Simulation summary

triclinic Rb3ReO5 (P-1) was studied in r2SCAN0 (remark: without LO-TO splitting), where its ω_max(Γ) equals 928 cm⁻¹.
Within r2SCAN+rVV10, Tl4BaSe7 (Pmn21) (remark: without LO-TO splitting) is found to have an ω_max(Γ) of 211 cm⁻¹.
monoclinic Hf2ZrO6 (C2/m) was studied in r2SCAN0 (remark: without LO-TO splitting), where its ω_max(Γ) equals 879 cm⁻¹.
Sb2S3 (R-3m) was studied in r2SCAN+rVV10 (remark: without LO-TO splitting), where its ω_max(Γ) equals 291 cm⁻¹.